At the HSE06 level, B on Si's site next to interstitial Ni in diamond cubic Si (space group Fd-3m) (charge 0, spin 1/2, about Cs symmetry, nucleus: Si with 4 Si at 2.35 to 2.37 Å, 4.68 Å from the atom with the most spin) (remark: the isotropic part lacks core polarization) shows an isotropic hyperfine constant a(²⁹Si) of -12.4 MHz and an anisotropic ²⁹Si hyperfine constant b (A∥ = a + 2b) of -2.13 MHz. According to PBEsol on HSE06 geometries, a Cl-on-C substitution adjacent to a vanadium-on-Si substitution in 4H-silicon carbide (space group P6_3mc) (4H polytype, charge +1, spin 3/2, on the quasi-cubic site of C and the quasi-cubic site of Si, about Cs symmetry, nucleus: Si with 4 C at 1.85 to 1.93 Å, 2.7 Å from the atom with the most spin, mean of 2 alike) (remark: the isotropic part lacks core polarization) has an isotropic hyperfine constant a(²⁹Si) of -14.2 MHz and an anisotropic ²⁹Si hyperfine constant b (A∥ = a + 2b) of -0.56 MHz.